{"compound": "In4GaAs3N2", "space_group": "C2/m", "method": "HSE06", "computed E_g [eV]": 0.0}
{"compound": "Ta3Mo5", "space_group": "I4mm", "system": "V substituting for Ta (next to 8 Mo and 6 Ta), 1 in 12", "method": "r²SCAN", "cell parameter a [Å]": 4.509, "unit-cell edge length c [Å]": 12.80, "average bond length at the dopant site (14 nearest neighbors) [Å]": 2.941, "volume change per atom [%]": -0.822}
{"compound": "ZnWN2", "space_group": "P63/mmc", "system": "(11-20) surface, 5.8 Å film", "method": "LDA", "electron affinity [eV]": 4.2}
{"compound": "HgP2 (001) surface", "space_group": "P43212, #96", "system": "19.6-Å-thick slab", "method": "HISS", "electron affinity [eV]": 3.1}
{"compound": "Ni3InSnSe2", "space_group": "R-3m, #166", "system": "neutral Sn on the In site (Sn_In), 28-atom supercell", "method": "r²SCAN", "mean radial shift ⟨Δr⟩ of the defect's first neighbours (negative if inward) [Å]": -0.030, "displacement d_max of the most displaced host atom [Å]": 0.035}
{"compound": "MgSc3Ru2", "space_group": "P4/mmm, #123", "system": "Ir atom occupying a Ru lattice site (Ir_Ru), on 1 of 8 sublattice sites", "method": "PBEsol", "substitution energy E_sub [eV]": -1.0}
{"compound": "BaIn4Bi2", "space_group": "P42/mnm", "system": "(100) surface, 9.1 Å film", "method": "r²SCAN", "vacuum work function [eV]": 3.9}
{"compound": "HfNbPd", "space_group": "P4/nmm", "system": "(100) surface, 6.8 Å film", "method": "PBEsol", "vacuum work function [eV]": 3.7}
{"compound": "CdHfF6 (001) surface", "space_group": "Fm-3m, #225", "system": "4.2-Å-thick slab", "method": "HSE06", "computed minimum direct energy gap [eV]": 6.352}
{"compound": "Tl2HgGeTe4", "space_group": "I-42m", "system": "(100) surface, 8.3 Å film", "method": "HISS", "VBM depth below vacuum [eV]": 5.8}
{"compound": "Mg3Zn2Sn (110) surface", "space_group": "P4/mmm, #123", "system": "11.7-Å-thick slab", "method": "HSE06", "average DOS within approximately ±0.2 eV of the Fermi level [states/eV per atom]": 0.334}
{"compound": "Cu3Zn", "space_group": "P63/mmc, #194", "system": "Ni atom occupying a Zn lattice site (Ni_Zn), on 1 of 6 sublattice sites", "method": "BEEF-vdW", "remark": "doubtful: it includes the strain energy of another functional's geometry", "substitution energy E_sub [eV]": 0.4}
{"compound": "chalcopyrite magnesium germanium diphosphide", "system": "Zr atom occupying a Mg lattice site (Zr_Mg), on 1 of 10 sublattice sites", "experimental value": "undoped MgGeP2 (sphalerite, F-43m): band gap = 2.0 eV", "method": "r2SCAN+D3(BJ)-ATM", "computed maximum gap around the Fermi energy [eV]": 0.879, "computed ε(lowest unoccupied) − ε(highest occupied) [eV]": 0.258}
{"compound": "LaNiSb", "space_group": "P63/mmc", "system": "Bi substituting for Sb, 1 in 8", "method": "LDA", "average DOS within approximately ±0.4 eV of the Fermi level [states/eV per atom]": 0.615}
{"compound": "InAl5P3Sb3", "space_group": "P3m1, #156", "method": "r²SCAN", "cell parameter a [Å]": 4.151, "unit-cell edge length c [Å]": 20.56}
{"compound": "ZrPd2O6 (11-20) surface", "space_group": "P-31m, #162", "system": "7.6-Å-thick slab", "method": "HISS", "computed E_g [eV]": 2.3}
{"compound": "Sc4BiS2", "space_group": "P21/m", "system": "Sn substituting for Bi, 1 in 4", "method": "HSE06", "average DOS within approximately ±0.4 eV of the Fermi level [states/eV per atom]": 0.415}
{"compound": "Tl2ZnF4 (100) surface", "space_group": "I4/mmm, #139", "system": "10.3-Å-thick slab", "method": "HSE06", "computed E_g [eV]": 4.3}
{"compound": "NaCu4Se4", "space_group": "P-3m1, #164", "method": "PBEsol", "ΔH_f [eV atom⁻¹]": -0.3}
{"compound": "ZrRu2Sn", "space_group": "Fm-3m", "system": "neutral Ru-on-Sn antisite, 32-atom cell", "method": "LDA", "remark": "doubtful: the average over energy may be far from the value at the Fermi level itself, and can even change the other way", "average DOS within approximately ±0.4 eV of the Fermi level [states/eV per atom]": 0.429}
{"compound": "Nb3Au2", "space_group": "I4/mmm, #139", "system": "Mn atom occupying an Au lattice site (Mn_Au), on 1 of 10 sublattice sites", "method": "AM05", "average DOS within approximately ±0.4 eV of the Fermi level [states/eV per atom]": 0.729, "spin polarization around the Fermi energy [%]": -7.78, "total magnetic moment per cell [μ_B]": 3.235, "largest local spin magnetic moment μ_spin [μ_B]": 3.105}
{"compound": "Pt2NiZn", "space_group": "I4/mmm, #139", "method": "HSE06", "remark": "doubtful: it includes the strain energy of another functional's geometry", "ΔH_f [eV atom⁻¹]": -0.6}
{"compound": "La4Sn3", "space_group": "I-43d, #220", "system": "Ca atom occupying a La lattice site (Ca_La), doped with 6.25% calcium", "method": "r²SCAN", "remark": "doubtful", "average DOS within approximately ±0.4 eV of the Fermi level [states/eV per atom]": 0.537}
{"compound": "Ga2SiS", "space_group": "I-42d", "system": "(110) surface, 5.9 Å film", "method": "PBEsol+D3(BJ)", "electron affinity [eV]": 4.9}